Calculated properties

| Crystal | Space group | System | Theory | Remark | Result |
|---|---|---|---|---|---|
| gas-phase proton-transfer reaction WF6 + HCOOH → W(HCOO)F5 + HF | - | - | transition-state theory with Eckart tunneling on ωB97M-V//ωB97X-D3(BJ) (ωB97X-V for some structures) | this method missed its lab check on rates | log10 of the rate constant in cm³ molecule⁻¹ s⁻¹ (100 °C, high-pressure limit) -22.9; log10 of the rate constant in cm³ molecule⁻¹ s⁻¹ (200 °C, high-pressure limit) -21.0; log10 of the rate constant in cm³ molecule⁻¹ s⁻¹ (300 °C, high-pressure limit) -19.7; log10 of the rate constant in cm³ molecule⁻¹ s⁻¹ (400 °C, high-pressure limit) -18.8 |
| β-ZrF4(-111) | - | reaction Zr* + F* + HNMe2(g) → Zr(NMe2)* + HF(g) at a top Zr atom (originally bonded to 6 F), 1.80 nm² cell | r²SCAN+rVV10 | not checked against measurements | reaction energy of the ligand's uptake 0.79 eV |
| the reactant complex of the gas-phase insertion AlH(CH3)2 + SiCl2 → AlH(SiCl2CH3)(CH3) | - | singlet | r²SCAN-D4//ωB97X-D3(BJ) | not checked against measurements | enthalpy at 298 K relative to the separated reactants -137.7 kJ/mol |
| rock-salt MgO with 1 Be for Mg in 16 formula units | - | (111) film at 0% biaxial strain, space group R3m, pseudocubic axes a ≤ b ≤ c, single domain at 0 K and fixed strain | DFT-PBEsol | the same calculation in r2SCAN+rVV10 missed its lab check; r2SCAN+rVV10 misses the rise in permittivity seen in real (Be,Mg)O films | lowest principal static permittivity 10.2; middle principal static permittivity 10.2; highest principal static permittivity 11.0 |
| elementary step *Ni(tmeda)Cl2 + *AlH3 → *Ni(tmeda)Cl + *AlH3Cl on NiAl(110) (Al/Ni-terminated) | - | tmeda: tetramethylethylenediamine | r²SCAN+rVV10//rev-vdW-DF2 | the same calculation in rev-vdW-DF2 missed its lab check; the saddle has no imaginary mode on a rigid slab; further bonds break past the saddle; the top lies below the separated reactants or products | activation barrier from the separately adsorbed reactants -0.04 eV |
| Ta | Im-3m | under a constant hydrostatic pressure of 4 GPa, in tension along [111], other stresses relaxed, stress and strain counted from the hydrostatic state | DFT-PBEsol | past the first instability in r2SCAN | true tensile stress (at 37.5% tensile strain) 32.3 GPa; true tensile stress (at 40% tensile strain) 30.5 GPa |
| gas-phase dissociative electron attachment e⁻ + Mo(PhEt)(CO) → Mo(CO)⁻ + PhEt | - | PhEt: ethylbenzene | B2GP-PLYP-D3(BJ)//ωB97X-D3(BJ) | not checked against measurements; the double hybrid and the other functionals disagree; a ground state's spin is unsure | thermochemical threshold energy at 0 K 2.62 eV |
| a-Ga-Zn-O (cation ratio Ga:Zn = 5:1) | - | H atom (neighbours Ga at 1.59 Å (which has 3 O), Ga at 1.90 Å (5 O); nearest O at 2.58 and 2.66 Å) at an O vacancy holding one H (charge 0; as H on metal; the missing O was bonded to 3 Ga; nearest metals Ga at 1.8 Å, Ga at 2.0 Å, Ga at 2.1 Å, Ga at 3.2 Å and Ga at 3.4 Å) | LAK on r²SCAN geometries | not checked against measurements; a learned potential made the glass; it may ionize in a larger cell; this form is never the stable one in HSE06 | isotropic ¹H hyperfine coupling 39.4 MHz; principal ¹H hyperfine value (smallest in size) 29.7 MHz; principal ¹H hyperfine value (middle in size) 31.7 MHz; principal ¹H hyperfine value (largest in size) 56.6 MHz |
| lone H adatom on the bare (001) facet of tetragonal W2N (isotypic with β-Mo2N) | - | - | RPBE | the same calculation in r2SCAN+rVV10 missed its lab check on barriers; the surface is metastable, as it has a lower form | hopping diffusion barrier in the easiest direction 0.425 eV |
| Ta2LaLi2O7 | I4/mmm, tetragonal | r2SCAN-relaxed structure | LAK | - | mean Fermi velocity 5.50 ×10⁵ m/s |
| gaseous SiHClI | - | name: chloroiodosilyl radical | PBE0-D3(BJ)//ωB97X-D3(BJ) | not checked against measurements | vertical ionization energy 8.55 eV; vertical electron affinity 1.60 eV; adiabatic electron affinity 2.47 eV; anion vertical detachment energy 3.07 eV |
| gas-phase reaction HfCp2Cl2 + H2O → HfCp2Cl(OH) + HCl | - | - | transition-state theory on ωB97M-V//PBE0-D3(BJ) | not checked against measurements; the saddle lies below the separated products; the barrier from the reactants' complex may be much higher | log10 of the rate per molecule in s⁻¹ under 100 Pa of the co-reactant (200 °C) -1.0; log10 of the rate per molecule in s⁻¹ under 100 Pa of the co-reactant (300 °C) -0.5; log10 of the rate per molecule in s⁻¹ under 100 Pa of the co-reactant (400 °C) -0.1 |